crystal, case, method, H-H bond length in the molecule [Å], widening of the opening (mean in-plane move of the nearest C atoms away from the guest) [Å], widening of the opening (mean in-plane move of the nearest H atoms away from the guest) [Å], largest displacement of an atom of the sheet [Å], deformation energy of the sheet [eV], net spin moment [μB]
one H2 molecule on free-standing graphene with a divacancy whose 4 rim atoms each carry one H, at the transition state for passing through, r²SCAN+rVV10, 0.739, 0.06, 0.19, 0.53, 1.04, 0.00